First-principles data

At the r2SCAN+rVV10 level, bare GaAs(110) following bromine adsorption, 4.4 × 10¹⁴ cm⁻² Br added (1.35 nm² surface cell) (remark: a rebuilt layer, which a real surface needn't reach) shows a Q_Bader (mean, before modification) of surface Ga that ends up bonded to 1 added Br of 0.70 e, a mean atoms-in-molecules (AIM) Bader charge after the modification for surface Ga having 1 added Br in its coordination shell of 0.94 e, a mean interatomic distance, prior to modification, along the Ga–As back bonds that stay intact, for surface Ga binding 1 added Br of 2.438 angstrom and a mean Ga–As back-bond length after modification, intact back bonds of surface Ga bonded to 1 added Br of 2.471 angstrom.
At the r2SCAN+rVV10 level, bare TiN(100) following sulfur adsorption, 16.8 × 10¹⁴ cm⁻² S added (0.71 nm² surface cell) (remark: a rebuilt layer, which a real surface needn't reach; the slab may be too thin) shows a mean Bader charge on the unmodified surface, lifted N bonded to 1 added S of -1.78 e, an average Bader atomic charge after the modification, for lifted surface N bonded to 1 of the added S of -1.35 e, a d_avg of uncleaved nitrogen–titanium back bonds before the surface is modified (surface N subsequently raised and coordinated by 1 added S) of 2.118 angstrom and an average post-modification N–Ti bond distance over the unbroken backbonds of lifted surface N coordinated to 1 added S of 2.013 angstrom.
At the r2SCAN+rVV10 level, bare NiAl(110) following nitrogen adsorption, 4.3 × 10¹⁴ cm⁻² N added (0.92 nm² surface cell) (remark: a rebuilt layer, which a real surface needn't reach) shows a mean Bader charge on the unmodified surface, lifted Al bonded to 2 added N of 2.00 e, an average Bader atomic charge after the modification, for lifted surface Al bonded to 2 of the added N of 2.03 e, a d_avg of uncleaved aluminum–nickel back bonds before the surface is modified (surface Al subsequently raised and coordinated by 2 added N) of 2.379 angstrom and an average post-modification Al–Ni bond distance over the unbroken backbonds of lifted surface Al coordinated to 2 added N of 2.473 angstrom.
At the r2SCAN+rVV10 level, (010)-oriented α-MoO3 with 3.1 HBr/nm² adsorbed on a previously adsorbate-free surface (1.29 nm² surface cell) (remark: a rebuilt layer, which a real surface needn't reach; the slab may be too thin) shows a Q_Bader (mean, before modification) of surface O that ends up bonded to 1 added H of -1.13 e, a mean atoms-in-molecules (AIM) Bader charge after the modification for surface O having 1 added H in its coordination shell of -1.22 e, a mean interatomic distance, prior to modification, along the O–Mo back bonds that stay intact, for surface O binding 1 added H of 1.939 angstrom and a mean O–Mo back-bond length after modification, intact back bonds of surface O bonded to 1 added H of 1.981 angstrom.
According to r2SCAN+rVV10, the initially bare anatase TiO2(001) surface at an adsorbed HCl coverage of 7.0 nm⁻² (1.28 nm² surface cell) (remark: a rebuilt layer, which a real surface needn't reach; the starting surface has a lower form) has a mean Bader charge on the unmodified surface, lifted O bonded to 2 added H of -1.10 e, an average Bader atomic charge after the modification, for lifted surface O bonded to 2 of the added H of -1.23 e, a d_avg of uncleaved oxygen–titanium back bonds before the surface is modified (surface O subsequently raised and coordinated by 2 added H) of 1.742 angstrom and an average post-modification O–Ti bond distance over the unbroken backbonds of lifted surface O coordinated to 2 added H of 2.087 angstrom.